First-principles data

rev-vdW-DF2 predicts that VTiGe₄ [F222] (-0.8% uniaxial strain along [100]) has a calculated band gap of 0.00 eV.